Simulation summary

orthorhombic Ir₄ZrHf₃Ca₂ (C222) by MS2 => DOS within ~0.4 eV of E_F 0.606 states/eV per atom
orthorhombic In₂Hf (Cmmm) by PET-OMat-S (machine-learned potential) => average volume per atom 22.2 Å^3/atom
stannite GaCuZn₂S₄ by PBEsol => elastic stiffness constant C33 113.1 GPa, elastic stiffness constant C44 50.09 GPa, Poisson's ratio (Voigt–Reuss–Hill average) 0.310, polycrystalline longitudinal sound velocity 5.502 km/s, transverse sound velocity v_t of the polycrystalline aggregate 2.888 km/s, Debye temperature (elastic) 361.9 K
trigonal Zn₂BeSeTe₂ (P3m1), (11-20) face, 8.2 Å thick by LDA (remark: doubtful: it includes the strain energy of another functional's geometry) => γ_surf 0.54 J/m^2
Al6P3As2Sb (Cm), neutral Al vacancy (site 1 of 6), 36-atom cell by HSE06 (remark: doubtful) => calculated largest energy gap near the Fermi level 0.435 eV
hexagonal Zn₂IrY₃Mg₃ (P-62m), (10-10) face, 18.5 Å thick by PBEsol => γ_surf 1.17 J/m^2
hexagonal SrHOI (P6₃mc), tellurium-for-iodine substitution (TeI), 1 out of 8 by HSE06+SOC => calculated largest energy gap near the Fermi level 2.442 eV, net magnetic moment of the simulation cell (spin only) 0.996 μB, maximum site-projected spin moment 0.530 μB, magnitude of the largest atomic orbital magnetic moment 0.453 μB
tetragonal CoTa₄Si (I422), (100) face, 6.1 Å thick by PBEsol => work function φ 3.74 eV
rhombohedral La₃Ba₅S₈ (R-3m), strontium-for-barium substitution (SrBa) (site 2 of 3), 1 out of 10 by r²SCAN => energy of substitution -0.20 eV
trigonal ScCsGeBr₆ (P312) by r²SCAN => average volume per atom 39.4 Å^3/atom
alpha-magnesium sesquicarbide, iron-for-magnesium substitution (FeMg), 1 out of 16 by r²SCAN => net magnetic moment of the simulation cell (spin only) 4 μB, maximum site-projected spin moment 3.262 μB
monoclinic Al₇Mg₂Ca₃ (C2/m), (100) face, 4.6 Å thick by PET-MAD-S 1.6 (machine-learned potential) => γ_surf 0.87 J/m^2